Relaxed structures from a DFT study of MgZnO2 (Pmc21) with Sn on 6.25% of the Mg sites (1.3×10²¹ cm⁻³); ordered alloy, periodic array of neutral dopants, at the undoped r2SCAN lattice

They can include metastable forms, forms that only their symmetry keeps from distorting, and reference structures, such as a clean host or a free molecule. Many lattices were held, and may come from another functional.

A doped cell (15 Mg, 32 O, 1 Sn and 16 Zn atoms), relaxed in r2SCAN on the undoped crystal's lattice:
64
Lattice="6.5291 5.614 5.1527 -6.5291 -5.614 5.1527 6.5291 -5.614 -5.1527" pbc="T T T"
Zn 4.904 -3.739 -2.394
Zn 8.155 -3.739 -2.393
O 3.233 -4.721 -1.982
O 6.529 -4.684 -1.839
Zn 1.64 -7.471 0.01
Mg 3.223 -4.676 -0.028
Zn 1.626 -1.89 0.016
Zn 4.891 -1.808 -0.026
Zn 8.168 -1.808 -0.025
Mg 6.53 -4.654 0.211
O 4.796 -3.684 0.45
O 8.263 -3.684 0.45
O 0.001 -6.534 0.585
O 3.262 -6.529 0.618
O 1.614 -3.766 0.585
O 3.236 -0.9 0.587
O 6.529 -0.904 0.617
O 9.823 -0.9 0.588
O 1.665 -9.332 0.741
O 0.001 -0.983 0.794
O 6.529 -4.706 2.307
Zn 4.857 -3.72 2.449
Zn 8.203 -3.72 2.449
Mg 0.001 -6.554 2.557
Mg 3.291 -6.555 2.589
Zn -1.635 -3.76 2.572
Zn 1.636 -3.759 2.57
Mg 3.277 -0.963 2.552
Mg 6.53 -0.971 2.585
Mg 9.783 -0.963 2.552
Zn 4.903 1.865 2.577
Zn 8.157 1.865 2.577
Mg 0.001 -0.959 2.792
O -1.638 -7.423 3.148
O 1.64 -7.423 3.148
O -3.29 -4.678 3.191
O 0.001 -4.692 3.183
O 3.29 -4.678 3.19
O -1.679 -1.89 3.152
O 1.681 -1.889 3.153
O 4.897 -1.884 3.173
O 8.163 -1.884 3.172
O 3.297 0.893 3.169
O 6.53 0.904 3.174
Sn 6.53 -4.687 5.006
Zn -1.692 -1.915 5.125
Zn 1.693 -1.915 5.124
Mg 3.307 0.938 5.124
Mg 6.53 0.948 5.138
Mg 0 -4.652 5.154
Mg 3.271 -4.65 5.165
Mg -3.271 -4.65 5.167
Zn 4.891 -1.857 5.164
Zn 4.905 3.724 5.169
O 0.001 -1.052 5.57
O -1.639 -3.776 5.747
O 1.64 -3.777 5.747
O 4.916 1.848 5.737
O 3.267 -0.915 5.771
O 4.865 -3.719 5.893
Mg 0.001 -1.029 7.55
Mg 3.24 -0.94 7.743
O -1.601 -1.86 8.322
O 1.603 -1.859 8.322
